1. cubic Ag (Fm-3m, No. 225), V substituting for Ag at the (111) coherent twin boundary: r2SCAN meta-GGA μ(V) at the nearest site to the fault plane 2.91 Bohr magnetons, m_V away from the fault (bulk-like site) 2.90 Bohr magnetons
2. cubic NiAl (Pm-3m, No. 221), V substituting for Ni at the (112) antiphase boundary, with a shift of 1/2[11-1]: r2SCAN meta-GGA μ(V) at the nearest site to the fault plane 1.74 Bohr magnetons, m_V away from the fault (bulk-like site) 2.02 Bohr magnetons
3. hexagonal Ti (P6_3/mmc, No. 194), V substituting for Ti at the unstable stacking fault for 1/3[-12-10] slip on (10-10): r2SCAN meta-GGA (remark: an electronic state is unsure; this method probably overstates the magnetism) μ(V) at the nearest site to the fault plane 2.01 Bohr magnetons, m_V away from the fault (bulk-like site) 1.78 Bohr magnetons
4. Cu (Fm-3m), V on Cu's site at the top of the slip by 1/2[1-10] on (110): r2SCAN meta-GGA μ(V) at the nearest site to the fault plane 2.12 Bohr magnetons, m_V away from the fault (bulk-like site) 2.00 Bohr magnetons
5. cubic Al (Fm-3m, No. 225), V substituting for Al at the (111) coherent twin boundary: r2SCAN meta-GGA μ(V) at the nearest site to the fault plane 1.46 Bohr magnetons, m_V away from the fault (bulk-like site) 1.55 Bohr magnetons
6. Au (Fm-3m), V on Au's site at the top of the slip by 1/6[11-2] on (111): r2SCAN meta-GGA μ(V) at the nearest site to the fault plane 2.54 Bohr magnetons, m_V away from the fault (bulk-like site) 2.53 Bohr magnetons